First-principles data

Within LAK with a full core hole on r²SCAN geometries, an O atom (neighbours Ga at 1.87 Å (which has 4 O), Zn at 1.99 Å (4 O), Zn at 2.04 Å (4 O), Zn at 2.08 Å (4 O)) in amorphous gallium-zinc oxide (1:1 Ga:Zn) (defect-free, quenched sample 8, 1 eV broadening, energy scale calibrated to ZnO's measured peak) (remark: such values missed their lab check; a learned potential made the glass) is found to have an O K-edge absorption onset at a cross section of 0.25 Mb of 532.53 eV, an O K-edge XAS centroid (528–548 eV) of 538.53 eV, a X-ray absorption peak energy Ep (O K edge, 1st of 2 peaks) of 534.4 eV and an energy position of oxygen K-edge XANES peak 2 of 2 of 539.1 eV.
Within HSE06 ΔSCF on r²SCAN geometries, Mg on B's site next to O on N's site in h-BN (P63/mmc) (at the measured lattice, charge 0, atom: O with 2 B at 1.41 Å and 1 Mg at 1.92 Å, part of the defect) (remark: such values missed their lab check) is found to have an O 1s core-level shift with respect to O_N in the +1 charge state of -2.98 eV.
The etch step (*O)3SiF + FNO(g) → (*O)2SiF2 + *ONO (FNO breaking the Si-O back bond) on a-SiO2 with a surface fluorine concentration of 4.1 at./nm² (at the Si that starts bonded to F at 1.56, O at 1.61, O at 1.62 and O at 1.64 Å, whose 1.64 Å bond breaks, 1.45 nm² cell) was studied in RPBE//r²SCAN+rVV10 (remark: not checked against measurements; one patch of a glass that a learned potential made; one site of one small amorphous model; the surface is metastable, as it has a lower form), where its adsorption energy ΔE_ads of the unreacted species (more negative = more strongly bound) equals 0.44 eV and its product energy relative to the separated reactants equals -1.08 eV.
Within ωB97M-V//ωB97X-D3(BJ), the gas-phase oxidative addition of H2O to the rhodium complex Rh(hfac)(CO)2, yielding RhH(hfac)(OH)(CO)2 (hfac: hexafluoroacetylacetonate) is found to have an Eckart tunneling correction factor for the highest transition state at 100 °C of 2.9, an Eckart tunneling correction factor for the highest transition state at 200 °C of 1.8, an Eckart tunneling correction factor for the highest transition state at 300 °C of 1.5 and an Eckart tunneling correction factor for the highest transition state at 400 °C of 1.3.
a bilayer of SnSSe (S-Sn-Se from the bottom) on SnSe2 in AbC AcB stacking (sites lettered from the bottom, anions in capitals, strained to a common lattice) was studied in LDA (remark: not checked against measurements), where its VB edge position relative to E_vac on the upper side equals -5.799 eV and its conduction band edge Ec relative to the vacuum level on the upper side equals -5.380 eV.
Within RPBE, diffusion of fluorine along the Σ3 (112)[1-10] symmetrical tilt grain boundary in face-centered cubic aluminum (remark: the same calculation in r2SCAN missed its lab check) is found to have an activation energy Q for diffusion parallel to [1-10], incl. any defect formation of 0.23 eV, an activation energy Q for diffusion parallel to [11-1], incl. any defect formation of 0.64 eV, a change in diffusion activation energy from bulk to boundary (direction of lowest activation energy) of -0.49 eV and an activation energy in the easiest direction minus the bulk value, plus the segregation energy of -0.96 eV.
Within LDA, the 8-formula-unit BaZrO3 perovskite supercell with 1 La substituted for Ba and 1 N for O (lowest arrangement found, stress-free, space group P1, pseudocubic axes a ≤ b ≤ c, single domain at 0 K and fixed strain) (remark: not checked against measurements; functionals disagree on whether it's polar; the cell is polar, so this may be a frozen ferroelectric's response) is found to have a secant permittivity along b between ±1 MV/cm of 60.8, an induced polarisation along the b axis at 1 MV/cm, in the stiffer sense of 4.46 μC/cm², an energy storage density at 1 MV/cm along b, in the stiffer direction of 2.09 J/cm³, an electric-field-induced polarisation under 1 MV/cm in the more polarisable sense of the b axis of 6.14 μC/cm² and a stored energy density U under an electric field of 1 MV/cm in the more polarizable sense along b of 2.45 J/cm³.
Au migration by the vacancy mechanism in Pd2Si (P-62m) (on Pd's site, paired with a vacancy of Pd) was studied in optB86b-vdW on r²SCAN geometries (remark: not checked against measurements; activation energies built on it missed their lab check), where its diffusion barrier along [001] equals 1.05 eV, its upper bound on the migration barrier for three-dimensional diffusion equals 1.24 eV and its highest transition-state energy among the impurity hops, referenced to the ground-state impurity–vacancy complex equals 0.86 eV.
Within r²SCAN+rVV10, the band of the rock of NH2 bonded to Si (one mode per cell) at the reacting site after the step N-H* + HfCl4 → N-HfCl3* + HCl on β-Si3N4(0001) with NH2 and NH coverages of 6.0 and 6.0 nm⁻² (1.5 nm² cell) (remark: not checked against measurements; the product may have lower forms; less sure, as it couples to atoms that were held) is found to have an infrared intensity per cell for polarization perpendicular to the surface of 1.4 km/mol.
The complex formed by a H interstitial and an Ag-for-Cd substitution in sphalerite-type cadmium telluride (charge 0) was studied in r2SCAN (remark: such values missed their lab check, which had only other elements), where its initial-state Te 3d core-level shift ΔEB with respect to the perfect crystal for the atom at 2.7 Å from the defect centre equals 0.66 eV, its average change in tellurium 3d binding energy from its perfect-crystal value for 3 atoms 3.0 Å from the defect center (initial-state approximation) equals -0.15 eV, its average change in cadmium 3d binding energy from its perfect-crystal value for 3 atoms 4.4 Å from the defect center (initial-state approximation) equals 0.14 eV, its average change in cadmium 3d binding energy from its perfect-crystal value for 4 atoms 4.7 Å from the defect center (initial-state approximation) equals -0.05 eV and its average change in cadmium 3d binding energy from its perfect-crystal value for 3 atoms 5.0 Å from the defect center (initial-state approximation) equals -0.08 eV.
Within transition-state theory on PBEsol with r²SCAN+rVV10's prefactor, a single Au adatom on Pt(111) under 1.5% of biaxial compression (remark: not checked against measurements) is found to have a k_hop per path along the easiest direction (T = 25 °C) of 1.2e+09 s⁻¹, a k_hop per path along the easiest direction (T = 100 °C) of 4.9e+09 s⁻¹, a k_hop per path along the easiest direction (T = 250 °C) of 2.5e+10 s⁻¹ and a k_hop per path along the easiest direction (T = 400 °C) of 6.1e+10 s⁻¹.
The reaction O-H* + AlMe3 → O-AlMe2* + CH4 (first ligand exchange) on germanium (100)-(2×1) surface passivated with one OH and one H per dimer, OH groups in a line on one side of the dimer row (1.28 nm² cell) was studied in transition-state theory on r²SCAN+rVV10 (remark: this method missed its lab check on barriers), where its common logarithm of the rate constant in s⁻¹ for the adsorbed reactant to cross the barrier at 100 °C equals 3.1, its common logarithm of the rate constant in s⁻¹ for the adsorbed reactant to cross the barrier at 200 °C equals 5.2, its common logarithm of the rate constant in s⁻¹ for the adsorbed reactant to cross the barrier at 300 °C equals 6.6 and its common logarithm of the rate constant in s⁻¹ for the adsorbed reactant to cross the barrier at 400 °C equals 7.5.
A W atom (in F5W; bonded to 5 F, and to O of the surface) of the adsorbed product of the step O-H* + WF6 → O-WF5* + HF on 4H-SiC(0001), with one OH on each top Si atom (coverage 1.02 per nm²) was studied in r²SCAN ΔSCF on r²SCAN+rVV10 geometries (remark: not checked against measurements; an idealized termination; the product may have lower forms; less sure for a transition metal in a compound), where its initial-state part of BE(W 4f7/2) − BE(4f7/2 of W bonded to 6 F in WF6 gas) equals -1.28 eV.
The complex formed by a Si-for-Ga substitution and an Al-for-Ga substitution in wurtzite gallium(III) nitride (charge +1, Cs symmetry, local vibrational mode: the 7th highest of 9 found about its light atoms, in a phonon gap) was studied in r2SCAN (remark: further local modes may be missing), where its KE(defect Si)/KE(mode) equals 0.36, its fraction of the mode's kinetic energy on an N atom 1.78 Å from the defect's Si (largest fraction among 3 such atoms) equals 0.11, its fraction of the mode's kinetic energy on one N atom 1.79 Å from the defect Si atom equals 0.08, its fraction of the mode's kinetic energy on an N atom 1.78 Å from the defect's Si (2nd largest fraction among 3 such atoms) equals 0.05, its mode kinetic energy fraction on N at 1.78 Å from the defect Si atom (3rd highest value among 3 such neighbors) equals 0.04 and its KE(defect Al)/KE(mode) equals 0.03.
Within PBEsol on r²SCAN geometries, solute Be atoms in orthorhombic rhodium silicide (RhSi) (Pnma) (rich limits set by the pure elements or spontaneous vacancies, ignoring other compounds) (remark: not checked against measurements) is found to have an activation energy for interstitial diffusion at equilibrium under Rh-rich conditions, referenced to the most stable site of 2.64 eV and an activation energy for interstitial diffusion at equilibrium under Si-rich conditions, referenced to the most stable site of 1.70 eV.
NH2 on F-precovered Rh(111) (11.9 F/nm²) (1.01 nm² cell) was studied in optB88-vdW//rev-vdW-DF2 (remark: the same calculation in rev-vdW-DF2 missed its lab check on clean surfaces; the layer rearranges into a higher form than its reference, and a lower one may exist), where its formation energy (reference species: NH3(g), H2(g)) equals -0.31 eV and its weakening of adsorption relative to the clean surface (positive if weaker) equals 0.17 eV.